At the optB88-vdW//rev-vdW-DF2 level, the reaction Ir(MeCp)(chd)(g) + 27/2 O2(g) → Ir(s) + 12 CO2(g) + 9/2 H2(g) + 3 H2O(g) (chd: 1,3-cyclohexadiene) (remark: this method missed its lab check, putting depositions too far uphill) shows an electronic reaction energy of -55.52 eV, a reaction free energy with each gas at 1 bar (200 °C) of -58.71 eV, a reaction free energy with each gas at 1 bar (300 °C) of -59.28 eV and a reaction free energy with each gas at 1 bar (400 °C) of -59.88 eV.
At the rev-vdW-DF2 level, the reaction Cu(hfac)2(g) + 2 Al(CH3)3(g) → Cu(s) + 2 Al(hfac)(CH3)2(g) + 2 CH3(g) (hfac: hexafluoroacetylacetonate) (remark: this method missed its lab check, putting depositions too far uphill) shows an electronic reaction energy of -1.33 eV, a reaction free energy with each gas at 1 bar (200 °C) of -2.01 eV, a reaction free energy with each gas at 1 bar (300 °C) of -2.12 eV and a reaction free energy with each gas at 1 bar (400 °C) of -2.24 eV.
According to RPBE//rev-vdW-DF2, the reaction Ru(Me-amd)2(CO)2(g) + Al(CH3)3(g) → RuAl(s) + 7/2 C2H4(g) + 4 HCN(g) + 2 CO(g) + 9/2 H2(g) (Me-amd: N,N'-dimethylacetamidinate) (remark: this method missed its lab check, putting depositions too far uphill) has an electronic reaction energy of 8.11 eV, a reaction free energy with each gas at 1 bar (200 °C) of -1.16 eV, a reaction free energy with each gas at 1 bar (300 °C) of -2.78 eV and a reaction free energy with each gas at 1 bar (400 °C) of -4.40 eV.
According to optB88-vdW//rev-vdW-DF2, Mo(PF₃)₆(g) + 2 SiH₃N(CH₃)₂(g) → MoSi₂(s) + 6 PF₃(g) + 2 CH₃NCH₂(g) + 4 H₂(g) (remark: this method missed its lab check, putting depositions too far uphill) has an electronic reaction energy of 4.72 eV, a reaction free energy with each gas at 1 bar (200 °C) of -2.42 eV, a reaction free energy with each gas at 1 bar (300 °C) of -3.72 eV and a reaction free energy with each gas at 1 bar (400 °C) of -5.01 eV.
According to r2SCAN+rVV10//rev-vdW-DF2, the reaction Rh(hfac)(CO)2(g) + 9/2 H2(g) + 3/2 O2(g) → Rh(s) + CF3CHO(g) + CO2(g) + 3 CO(g) + CH4(g) + H2O(g) + 3 HF(g) (hfac: hexafluoroacetylacetonate) (remark: this method missed its lab check, putting depositions too far uphill) has an electronic reaction energy of -6.16 eV, a reaction free energy with each gas at 1 bar (200 °C) of -8.42 eV, a reaction free energy with each gas at 1 bar (300 °C) of -8.98 eV and a reaction free energy with each gas at 1 bar (400 °C) of -9.53 eV.
According to r2SCAN+rVV10//rev-vdW-DF2, the reaction Co(acac)2(g) + (CH3)3CNH2(g) → Co(s) + 2 OCHCHCO(g) + CHCNH2(g) + 3 C2H6(g) (acac: acetylacetonate) (remark: this method missed its lab check, putting depositions too far uphill) has an electronic reaction energy of 6.14 eV, a reaction free energy with each gas at 1 bar (200 °C) of 2.44 eV, a reaction free energy with each gas at 1 bar (300 °C) of 1.75 eV and a reaction free energy with each gas at 1 bar (400 °C) of 1.07 eV.
At the RPBE//rev-vdW-DF2 level, the reaction MoO2(acac)2(g) + 2 Si2H6(g) → Mo(s) + 2 CH3C(O)CHCCH2(g) + 4 SiO(g) + 7 H2(g) (acac: acetylacetonate) (remark: this method missed its lab check, putting depositions too far uphill) shows an electronic reaction energy of 8.44 eV, a reaction free energy with each gas at 1 bar (200 °C) of 1.00 eV, a reaction free energy with each gas at 1 bar (300 °C) of -0.38 eV and a reaction free energy with each gas at 1 bar (400 °C) of -1.75 eV.
At the r2SCAN+rVV10//rev-vdW-DF2 level, WCl₆ (g) + 3 Al(CH₃)₃ (g) = W (s) + 3 Al(CH₃)Cl₂ (g) + 3 C₂H₆ (g) (remark: this method missed its lab check, putting depositions too far uphill) shows an electronic reaction energy of -7.63 eV, a reaction free energy with each gas at 1 bar (200 °C) of -8.34 eV, a reaction free energy with each gas at 1 bar (300 °C) of -8.53 eV and a reaction free energy with each gas at 1 bar (400 °C) of -8.71 eV.
At the rev-vdW-DF2 level, the reaction Ni(Me-amd)2(g) + 4 O2(g) → Ni(s) + 4 CO2(g) + 4 HCN(g) + 7 H2(g) (Me-amd: N,N'-dimethylacetamidinate) (remark: this method missed its lab check, putting depositions too far uphill) shows an electronic reaction energy of -9.07 eV, a reaction free energy with each gas at 1 bar (200 °C) of -16.86 eV, a reaction free energy with each gas at 1 bar (300 °C) of -18.15 eV and a reaction free energy with each gas at 1 bar (400 °C) of -19.46 eV.
At the r2SCAN+rVV10//rev-vdW-DF2 level, the reaction 4 Al(CH3CH(CH2)CH3)3(g) + 9/2 [Cu(Me-amd)]2(g) → Cu9Al4(s) + 9 HMe-amd(g) + 12 CH3C(CH2)CH3(g) + 3/2 H2(g) (HMe-amd: N,N'-dimethylacetamidine, Me-amd: N,N'-dimethylacetamidinate) (remark: this method missed its lab check, putting depositions too far uphill) shows an electronic reaction energy of -1.54 eV, a reaction free energy with each gas at 1 bar (200 °C) of -13.69 eV, a reaction free energy with each gas at 1 bar (300 °C) of -16.04 eV and a reaction free energy with each gas at 1 bar (400 °C) of -18.37 eV.
At the optB88-vdW//rev-vdW-DF2 level, the reaction TiCpCl3(g) + 7/4 Si2H6(g) → TiSi2(s) + 3/2 SiCl2(g) + 5/2 C2H2(g) + 21/4 H2(g) (remark: this method missed its lab check, putting depositions too far uphill) shows an electronic reaction energy of 7.88 eV, a reaction free energy with each gas at 1 bar (200 °C) of 3.34 eV, a reaction free energy with each gas at 1 bar (300 °C) of 2.50 eV and a reaction free energy with each gas at 1 bar (400 °C) of 1.65 eV.
According to optB88-vdW//rev-vdW-DF2, the conversion of 5 gaseous Ti(CH₃CH(CH₃)O)4 and 9 gaseous SiH₂Cl₂ into solid Ti₅Si₃, 6 gaseous SiHCl₃, 20 gaseous CH₃C(CH₃)O and 16 gaseous H₂ (remark: this method missed its lab check, putting depositions too far uphill) has an electronic reaction energy of 30.77 eV, a reaction free energy with each gas at 1 bar (200 °C) of 7.25 eV, a reaction free energy with each gas at 1 bar (300 °C) of 3.13 eV and a reaction free energy with each gas at 1 bar (400 °C) of -1.01 eV.
At the r2SCAN+rVV10//rev-vdW-DF2 level, the reaction ScI3(g) + 5/2 SiH2Cl2(g) → ScSi(s) + 3/2 SiI2(g) + 5 HCl(g) (remark: this method missed its lab check, putting depositions too far uphill) shows an electronic reaction energy of 6.77 eV, a reaction free energy with each gas at 1 bar (200 °C) of 4.86 eV, a reaction free energy with each gas at 1 bar (300 °C) of 4.49 eV and a reaction free energy with each gas at 1 bar (400 °C) of 4.12 eV.
According to optB88-vdW//rev-vdW-DF2, the reaction Ti(N(CH3)2)3Cp(g) + NH3(g) → TiN(s) + CpH(g) + HN(CH3)2(g) + 2 CH3NCH2(g) + 3/2 H2(g) (remark: this method missed its lab check, putting depositions too far uphill) has an electronic reaction energy of 1.81 eV, a reaction free energy with each gas at 1 bar (200 °C) of -1.12 eV, a reaction free energy with each gas at 1 bar (300 °C) of -1.63 eV and a reaction free energy with each gas at 1 bar (400 °C) of -2.13 eV.
According to r2SCAN+rVV10//rev-vdW-DF2, the reaction Ta(CH3)3Cl2(g) → 3/5 TaC(s) + 3/20 C(s) + 2/5 TaCl5(g) + 9/4 CH4(g) (remark: this method missed its lab check, putting depositions too far uphill) has an electronic reaction energy of -2.43 eV, a reaction free energy with each gas at 1 bar (200 °C) of -3.16 eV, a reaction free energy with each gas at 1 bar (300 °C) of -3.31 eV and a reaction free energy with each gas at 1 bar (400 °C) of -3.45 eV.
At the optB88-vdW//rev-vdW-DF2 level, the reaction Ru(EtCp)(dmpd)(g) + 10 O3(g) → Ru(s) + 14 CO2(g) + 8 H2(g) + 2 H2O(g) (dmpd: 2,4-dimethylpentadienyl) (remark: this method missed its lab check, putting depositions too far uphill) shows an electronic reaction energy of -73.07 eV, a reaction free energy with each gas at 1 bar (200 °C) of -82.05 eV, a reaction free energy with each gas at 1 bar (300 °C) of -83.71 eV and a reaction free energy with each gas at 1 bar (400 °C) of -85.37 eV.
According to rev-vdW-DF2, the reaction Ni(CH2CHCH2)2(g) + 3 SiH3Cl(g) → NiSi2(s) + SiCl3CH2CHCH2(g) + CH3CHCH2(g) + 4 H2(g) (remark: this method missed its lab check, putting depositions too far uphill) has an electronic reaction energy of -3.22 eV, a reaction free energy with each gas at 1 bar (200 °C) of -4.17 eV, a reaction free energy with each gas at 1 bar (300 °C) of -4.37 eV and a reaction free energy with each gas at 1 bar (400 °C) of -4.57 eV.